Calculated properties

Formula	Symmetry	System	Method	Work function φ [eV]
orthorhombic ordered Mg0.25Zn0.75O	No. 63	(100)-oriented surface, 7.8 Å thick layer	vdW-DF2	6.39